Task: estimate the vdW-DF-cx result for Ni4B4ClF19 (C2) (remark: not the ground state).
Answer: calculated energy of the lowest unoccupied state relative to the highest occupied state 0.362 eV

Q: What does DFT-r2SCAN give for Rb2CuAuBr6 (rubidium copper gold bromide) (I4/mmm)?
A: The hole conductivity effective mass (directional harmonic mean) is 0.260 m_0.

Task: estimate the DFT-HSE06 result for Al8AsP3Sb4 (C2).
Answer: formation enthalpy -0.46 eV/atom

Q: What does DFT-r2SCAN give for neutral Va_Mg (site 1 of 3) in intermetallic Mg5Ag4Cu (P4/mmm) (40-atom host supercell, chemical potentials taken from the elemental phases)?
A: The ΔEf is 1.52 eV.